Simulation summary

Within r2SCAN+rVV10, the reaction Si-N + HCl → Si-Cl + H-N of one molecule with one Si-N bond in Hf$_2$Si$_2$O$_5$N$_2$ glass (one 1.75 Å bond picked for low TS energy and forming Si–N–Si angles of 110° and 120°, with 2 O and 2 N on the attacked Si and 3 Si on the leaving N) (remark: not checked against measurements; a learned potential made the glass; other bonds change too; the search is unsure in glasses with a metal) is found to have a pre-reactive complex energy relative to the separated reactants (free molecule and empty glass) of 0.82 eV.
The reaction Ge-Se + HCl → Ge-Cl + H-Se of one molecule with one Ge-Se bond in amorphous GeSe2 (at one 2.5 Å bond picked for a low transition state, with the attacked Ge bonded to 3 Se, and the leaving Se to 2 Ge at an angle of 93° to the bond) was studied in PBE0-D3(BJ) on r2SCAN+rVV10 geometries (remark: not checked against measurements; a learned potential made the glass), where its pre-reactive complex energy relative to the separated reactants (free molecule and empty glass) equals -0.44 eV.
Within r2SCAN+rVV10, the reaction La-O + H2O → La-OH + H-O of one molecule with one La-O bond in La$_2$Hf$_2$O$_7$ glass (one site picked for a low TS, d(La–O) = 2.42 Å, CN(attacked La) = 6 O, CN(leaving O) = 1 Hf + 2 La, angles to the bond at O = 104°, 131°) (remark: not checked against measurements; a learned potential made the glass; other bonds change too; the search is unsure in glasses with a metal; the energy may include a settling of the glass) is found to have a pre-reactive complex energy relative to the separated reactants (free molecule and empty glass) of -1.04 eV.
Within rev-vdW-DF2 on r2SCAN+rVV10 geometries, the reaction Hf-O + H2S → Hf-SH + H-O of one molecule with one Hf-O bond in HfSiO$_4$ glass (one bond selected for low E$_{product}$, r = 1.97 Å, θ(Hf–O–Hf) = 107°, nearest neighbors of attacked Hf: 6 O, of leaving O: 2 Hf) (remark: not checked against measurements; a learned potential made the glass; other bonds change too; the search is unsure in glasses with a metal) is found to have a pre-reactive complex energy relative to the separated reactants (free molecule and empty glass) of -0.85 eV.
Within rev-vdW-DF2 on r2SCAN+rVV10 geometries, the reaction Si-Si + H2S → Si-SH + H-Si of one molecule with one Si-Si bond in amorphous SiC:H with a hydrogen content of 42 at.% (simulation cell Si$_{40}$C$_{44}$H$_{60}$) (at one 2.21 Å bond picked for a low transition state, with the attacked Si bonded to 1 H, 2 C and 1 Si, and the leaving Si to 3 C and 1 Si at angles of 88°, 100° and 115° to the bond) (remark: not checked against measurements; the glass is a bond-switching model) is found to have a pre-reactive complex energy relative to the separated reactants (free molecule and empty glass) of 0.12 eV.
Within PBE0-D3(BJ) on r2SCAN+rVV10 geometries, the reaction Ga-O + H2O → Ga-OH + H-O of one molecule with one Ga-O bond in InGaZnO$_4$ glass (at a typical 1.87 Å Ga–O bond (attacked Ga with CN = 5 to O, leaving O bound to 1 Ga + 2 Zn + 1 In, angles 103°, 106° and 131° to the bond)) (remark: not checked against measurements; a learned potential made the glass; other bonds change too; the search is unsure in glasses with a metal) is found to have a pre-reactive complex energy relative to the separated reactants (free molecule and empty glass) of -0.20 eV.
Within PBE0-D3(BJ) on r2SCAN+rVV10 geometries, the reaction Ge-S + HBr → Ge-Br + H-S of one molecule with one Ge-S bond in GeS$_2$ glass (attack on Ge bonded to 4 S, cleaving one typical 2.22 Å bond to S that bridges 2 Ge at 106°) (remark: not checked against measurements; a learned potential made the glass) is found to have a pre-reactive complex energy relative to the separated reactants (free molecule and empty glass) of -0.42 eV.
Within rev-vdW-DF2 on r2SCAN+rVV10 geometries, the reaction Si-H + HCl → Si-Cl + H2 of one molecule with one Si-H bond in non-crystalline SiCN hydrogenated to 21 at.% H (cell formula Si$_{46}$N$_{32}$C$_{26}$H$_{28}$) (scissile bond 1.49 Å, one site picked for a low-lying TS, Si reaction center bound to 1 H and 3 C, departing H bound to 1 Si) (remark: not checked against measurements; the glass is a bond-switching model; this glass's gap and easiest reactions may be those of defects) is found to have a pre-reactive complex energy relative to the separated reactants (free molecule and empty glass) of -0.20 eV.
The reaction Ge-Se + H2 → Ge-H + H-Se of one molecule with one Ge-Se bond in GeSe glass (one typical 2.4 Å bond, attacked Ge coordination: 2 Se + 2 Ge, leaving Se coordination: 2 Ge, angle at leaving Se: 96°) was studied in r2SCAN on r2SCAN+rVV10 geometries (remark: not checked against measurements; a learned potential made the glass), where its pre-reactive complex energy relative to the separated reactants (free molecule and empty glass) equals 0.16 eV.
The reaction Sn-O + H2 → Sn-H + H-O of one molecule with one Sn-O bond in SnO$_2$ glass (breaking one 2.05 Å bond, chosen for its low saddle-point energy, between an attacked Sn with 5 O ligands and a leaving O linking 3 Sn at 102° and 131° to the bond) was studied in PBE0-D3(BJ) on r2SCAN+rVV10 geometries (remark: not checked against measurements; a learned potential made the glass; other bonds change too; the search is unsure in glasses with a metal), where its pre-reactive complex energy relative to the separated reactants (free molecule and empty glass) equals 0.15 eV.
The reaction Si-C + HCl → Si-Cl + H-C of one molecule with one Si-C bond in non-crystalline silicon oxycarbide containing 9 atom % C but no H (simulation cell Si$_{42}$C$_{10}$O$_{64}$) (scissile bond 1.88 Å, one site picked for a low-lying TS, Si reaction center bound to 2 O and 2 C, departing C bound to 4 Si at 87°, 109° and 139° from the scissile bond) was studied in r2SCAN on r2SCAN+rVV10 geometries (remark: not checked against measurements; the glass is a bond-switching model), where its pre-reactive complex energy relative to the separated reactants (free molecule and empty glass) equals -0.19 eV.
Within PBE0-D3(BJ) on r2SCAN+rVV10 geometries, the reaction La-O + H2O → La-OH + H-O of one molecule with one La-O bond in amorphous La2O3 (at one 2.45 Å bond picked for a low transition state, with the attacked La bonded to 6 O, and the leaving O to 4 La at angles of 91°, 102° and 152° to the bond) (remark: not checked against measurements; a learned potential made the glass; other bonds change too; the search is unsure in glasses with a metal) is found to have a pre-reactive complex energy relative to the separated reactants (free molecule and empty glass) of -1.45 eV.
The reaction Si-O + HCl → Si-Cl + H-O of one molecule with one Si-O bond in bond-switching model of amorphous SiO$_2$ at normal density (attack on the Si of an SiO4 unit at one 1.64 Å bond chosen for a low saddle point, leaving O shared by 2 Si with a bridging angle of 113°) was studied in rev-vdW-DF2 on r2SCAN+rVV10 geometries (remark: not checked against measurements; the glass is a bond-switching model), where its pre-reactive complex energy relative to the separated reactants (free molecule and empty glass) equals -0.25 eV.
The reaction B-O + HCl → B-Cl + H-O of one molecule with one B-O bond in Si$_{30}$B$_8$O$_{72}$ glass (a borosilicate with cation ratio B:Si = 4:15) (one representative 1.36 Å B–O bond in a 143° B–O–Si linkage, with 3 O ligands on the attacked B and 1 B and 1 Si on the leaving O) was studied in PBE0-D3(BJ) on r2SCAN+rVV10 geometries (remark: not checked against measurements; the glass is a bond-switching model), where its pre-reactive complex energy relative to the separated reactants (free molecule and empty glass) equals -0.01 eV.
Within r2SCAN on r2SCAN+rVV10 geometries, the reaction Si-O + H2S → Si-SH + H-O of one molecule with one Si-O bond in organosilica glass (SiCOH) with Si:CH3 = 3:1 (model composition Si$_{30}$C$_{10}$O$_{55}$H$_{30}$) (attack on the Si of an SiO4 unit at one 1.62 Å bond chosen for a low saddle point, leaving O shared by 2 Si with a bridging angle of 122°) (remark: not checked against measurements; the glass is a bond-switching model) is found to have a pre-reactive complex energy relative to the separated reactants (free molecule and empty glass) of -0.21 eV.
The reaction Si-O + H2S → Si-SH + H-O of one molecule with one Si-O bond in p-OSG (SiCOH) with 2 CH3 per 3 Si (cell composition Si$_{27}$C$_{18}$O$_{45}$H$_{54}$) (scission of a representative 1.62 Å bond, with 3 O and 1 C around the attacked silicon and 2 Si subtending 141° at the leaving oxygen) was studied in r2SCAN on r2SCAN+rVV10 geometries (remark: not checked against measurements; the glass is a bond-switching model), where its pre-reactive complex energy relative to the separated reactants (free molecule and empty glass) equals -0.15 eV.
Within rev-vdW-DF2 on r2SCAN+rVV10 geometries, the reaction Ti-O + CH3OH → Ti-OCH3 + H-O of one molecule with one Ti-O bond in TiO$_2$ glass (attack on the Ti of an TiO5 unit at one 2.08 Å bond chosen for a low saddle point, leaving O shared by 2 Ti with a bridging angle of 143°) (remark: not checked against measurements; a learned potential made the glass; the search is unsure in glasses with a metal) is found to have a pre-reactive complex energy relative to the separated reactants (free molecule and empty glass) of 0.12 eV.
The reaction La-O + NH3 → La-NH2 + H-O of one molecule with one La-O bond in La$_2$Si$_2$O$_7$ glass (attack on the La of one LaO6 unit, at a 2.16 Å bond selected for a low-lying TS and product, leaving O shared by 3 La at 127° and 138° to that bond) was studied in rev-vdW-DF2 on r2SCAN+rVV10 geometries (remark: not checked against measurements; a learned potential made the glass; the search is unsure in glasses with a metal), where its pre-reactive complex energy relative to the separated reactants (free molecule and empty glass) equals -1.00 eV.